DFT results

compound & system & theory & remark & activation barrier from the separately adsorbed reactants [eV] \\
\hline
reaction MoCp2Cl2* + H* → MoCp2Cl* + HCl* on Mo(110) & - & RPBE//rev-vdW-DF2 & the barrier may be far too high, as the path may not begin at the reactant's lowest pose; probably too high; only an estimate, as no saddle converged & 2.68 \\
reaction MoOCl4* + Si* → MoOCl3* + SiCl* on Si-terminated tetragonal MoSi2(112) precovered with 16.9 Si per nm² & 1.24 nm² of surface per periodic cell & rev-vdW-DF2 & this method missed its lab check on clean surfaces' barriers; the surface itself rearranges; the layer rearranges into a lower form than its reference; the layer has a lower arrangement that the search missed; the barrier may be too high, as the path starts above the reactants' lowest state; the barrier may be too low, as DFT didn't follow the whole path; DFT didn't follow the whole path & 1.15 \\
the reaction CH3C(O)O* + O* → CH2C(O)O* + OH* on Rh(111) & - & r2SCAN+rVV10//rev-vdW-DF2 & the same calculation in rev-vdW-DF2 missed its lab check; the slab's lower magnetic state isn't used & 1.81 \\
reaction CH3C(O)CHC(CH2)O* + O* → CH2C(O)CHC(CH2)O* + OH* on the Ru(0001) surface & - & r2SCAN+rVV10//rev-vdW-DF2 & the same calculation in rev-vdW-DF2 missed its lab check; the barrier may be too low, as DFT didn't follow the whole path & 1.38 \\
reaction Ti(CH3CH(CH3)O)4* + H* → Ti(CH3CH(CH3)O)3* + CH3CH(CH3)OH* on Si-terminated C49-TiSi2(021) (axes a < c < b) & - & r2SCAN+rVV10//rev-vdW-DF2 & the same calculation in rev-vdW-DF2 missed its lab check; the saddle is only one stage's, and another may be higher; a lower path, on which other bonds change too, may exist; DFT didn't follow the whole path & 2.28 \\
cyclo[C(CHCH3)CHCHCHCH]* + O* → cyclo[C(CHCH2)CHCHCHCH]* + OH* on Co(0001) & - & RPBE//rev-vdW-DF2 & - & 1.27 \\
reaction CH2CO* + O* → CHCO* + OH* on the Pt(111) surface & - & rev-vdW-DF2 & this method missed its lab check & 1.23 \\
O* + HF* → F* + OH* on Cu(111) & - & r2SCAN+rVV10//rev-vdW-DF2 & the same calculation in rev-vdW-DF2 missed its lab check; a lower minimum lies just before the saddle; the top lies below the separated reactants or products & -0.27 \\
SiF_ads + H_ads → HF_ads + Si_ads on silicon-terminated IrSi(011) (lattice constants b < a < c) & - & rev-vdW-DF2 & this method missed its lab check & 1.75 \\
reaction Ir(Me-amd)* + H* → Ir* + HMe-amd* on Al/Ir-terminated IrAl(110) & HMe-amd: N,N'-dimethylacetamidine, Me-amd: N,N'-dimethylacetamidinate & RPBE//rev-vdW-DF2 & - & 1.69 \\
reaction Ir(C2H5)(CO)3* + H* → Ir(CO)3* + C2H6* on the Ir(111) surface & - & RPBE//rev-vdW-DF2 & a ligand is bound by another atom than usual; the barrier may be far too high, as the path may not begin at the reactant's lowest pose; only an estimate, as no saddle converged & 0.93 \\
*MoBr4 + *SiH3 → *MoBr3 + *SiH3Br on Si-terminated Mo3Si(110) & - & RPBE//rev-vdW-DF2 & only an estimate, as no saddle converged & 0.79 \\
H2O* + I* → HI* + OH* on the Si-terminated PtSi(011) surface (b < a < c) & - & optB88-vdW//rev-vdW-DF2 & the same calculation in rev-vdW-DF2 missed its lab check & 0.38 \\
Langmuir–Hinshelwood step RuF5* + SiH3* → RuF4* + SiH3F* on the mixed Ru–Si termination of RuSi(110) (structure type CsCl) & - & optB88-vdW//rev-vdW-DF2 & the same calculation in rev-vdW-DF2 missed its lab check; the saddle has no imaginary mode on a rigid slab; further bonds break past the saddle & 1.20 \\
the reaction Si3H8* + Cl* → SiH3SiH2SiH2* + HCl* on Si-terminated NiSi2(111) & - & optB88-vdW//rev-vdW-DF2 & the same calculation in rev-vdW-DF2 missed its lab check & 1.56 \\
reaction H2O* + I* → HI* + OH* on the W(110) surface & - & optB88-vdW//rev-vdW-DF2 & the same calculation in rev-vdW-DF2 missed its lab check & 1.17 \\
reaction acac* + HI* → Hacac* + I* on Ni(111) & Hacac: acetylacetone (enol), acac: acetylacetonate & optB88-vdW//rev-vdW-DF2 & the same calculation in rev-vdW-DF2 missed its lab check & 0.05 \\
the reaction Al(CH3CH(CH2)CH3)* + H* → Al* + CH3CH(CH3)CH3* on Al/Ni-terminated NiAl(110) & - & rev-vdW-DF2 & this method missed its lab check & 1.73 \\
reaction Ta((CH3)3CN)(N(CH3)2)2(NH2)* + H* → Ta((CH3)3CN)(N(CH3)2)(NH2)* + HN(CH3)2* on N-terminated ε-TaN(10-11) & - & optB88-vdW//rev-vdW-DF2 & the same calculation in rev-vdW-DF2 missed its lab check; a lower minimum lies just before the saddle & 1.49 \\
ScCp2Cl dechlorination (ScCp2Cl* + Al(C2H5)2* → ScCp2* + Al(C2H5)2Cl*) over Al/Sc-terminated Al3Sc(111) & - & rev-vdW-DF2 & this method missed its lab check; the path may rise further; only an estimate, as no saddle converged & 0.53 \\
reaction TiHCl3* + H* → TiCl3* + H2* on Al-terminated γ-TiAl(110) & - & RPBE//rev-vdW-DF2 & the saddle is only one stage's, and another may be higher; DFT didn't follow the whole path & 1.38 \\
*MoI4 + *SiI3 → *MoI3 + *SiI4 on Si-terminated Mo5Si3(110) & - & r2SCAN+rVV10//rev-vdW-DF2 & the same calculation in rev-vdW-DF2 missed its lab check; close to its periodic image, so may depend on the cell's size; the saddle is only one stage's, and another may be higher; DFT didn't follow the whole path & 2.08 \\
conversion of AlCl* + H* to Al* + HCl* over Al3Ti(110) with Al termination & - & r2SCAN+rVV10//rev-vdW-DF2 & the same calculation in rev-vdW-DF2 missed its lab check & 2.16 \\